Computed values

Task: estimate the r2SCAN meta-GGA result for Mg5In6Ga (Immm).
Answer: volume 22.6 Å³/atom